{"compound": "wurtzite-structure AlN containing 8.33 at.% calcium and 8.33 at.% zirconium relative to total cations", "system": "(0001) film, equibiaxial strain -2%, one SQS realization (Al40Ca4Zr4N48), lowest unconstrained path found for polarization switching in 48 f.u.", "method": "r2SCAN", "remark": "not checked against measurements", "polarisation switching barrier [meV per formula unit]": 76.3}
{"compound": "monoclinic HfO2", "space_group": "P21/c", "system": "Sc on Hf's site next to a vacancy of O, on the O site with 3 Hf neighbours at a mean 2.08 Å, net spin 0 μB at charge +1 and 1 μB at charge 0, in a metastable form at charge 0", "method": "HSE06", "offset ΔQ of the potential energy curve minima for charge states +1 and 0 [amu^½ Å]": 3.30, "maximum atomic displacement between charge states +1 and 0 [Å]": 0.25}
{"compound": "gas-phase reaction Sc(N(CH3)2)3 + CH3 → Sc(CH3NCH2)(N(CH3)2)2 + CH4", "method": "ωB97M-V//ωB97X-D3(BJ)", "remark": "this method missed its lab check on transition metals' reaction enthalpies", "ΔH_r(T = 298 K) [kJ mol⁻¹]": -99.3, "ΔG_r at 1 bar and 100 °C [kJ mol⁻¹]": -101.0, "ΔG_r at 1 bar and 200 °C [kJ mol⁻¹]": -101.3, "ΔG_r at 1 bar and 300 °C [kJ mol⁻¹]": -101.5, "ΔG_r at 1 bar and 400 °C [kJ mol⁻¹]": -101.6}
{"compound": "amorphous In-Zn oxide (In:Zn = 2:1)", "system": "O atom (bonded to 1 In and 3 Zn; 3.76 Å from the defect) at an O vacancy holding one H (charge +1; as H on metal; the missing O was bonded to 3 In and 1 Zn; nearest metals In at 2.0 Å, Zn at 2.2 Å, In at 2.2 Å, In at 2.7 Å and Zn at 3.3 Å)", "method": "r2SCAN", "remark": "such values missed their lab check; a learned potential made the glass; the sign means little, as η is near 1", "¹⁷O NMR quadrupolar coupling parameter C_Q [MHz]": 0.92, "quadrupole asymmetry parameter η": 0.98}